DFT results

r2SCAN+rVV10 run on triclinic C38H8F20Mo2N2O8 [P-1, no. 2] finished: magnitude of e²qQ/h at the Mo site = 2.45 MHz, highest nuclear quadrupole resonance frequency of molybdenum = 0.719 MHz